rhombohedral AgCu (R-3m, #166), (11-20)-oriented surface, film thickness 8.3 Å / DFT-PBEsol / surface energy per unit area 1.32 J/m^2
rhombohedral HfPd3 (R-3m, #166), (0001)-oriented surface, film thickness 18.3 Å / DFT (LDA) (remark: doubtful: it includes the strain energy of another functional's geometry) / surface energy per unit area 1.90 J/m^2
monoclinic CaPtSi (P2_1/c, #14), (010)-oriented surface, film thickness 5.7 Å / MS1 (remark: doubtful: it includes the strain energy of another functional's geometry) / surface energy per unit area 1.08 J/m^2
WCr (P4/nmm), (001) surface, 18.0 Å film / DFT-r2SCAN / surface energy per unit area 4.15 J/m^2
monoclinic cerium diphosphide (P2_1/c, #14), (010)-oriented surface, film thickness 6.2 Å / PBEsol+SOC / surface energy per unit area 0.88 J/m^2
tetragonal MgLaCuGa2 (I-4m2, #119), (100)-oriented surface, film thickness 4.3 Å / PET-OMAD-S (machine-learned potential) / surface energy per unit area 0.94 J/m^2
monoclinic TaNbN (P2_1/m, #11), (010)-oriented surface, film thickness 9.3 Å / DFT-HSE06 (remark: doubtful: it includes the strain energy of another functional's geometry) / surface energy per unit area 2.88 J/m^2
tetragonal BaY4In5 (P4/mmm, #123), (110)-oriented surface, film thickness 10.7 Å / PET-MAD-S 1.6 (machine-learned potential) / surface energy per unit area 0.83 J/m^2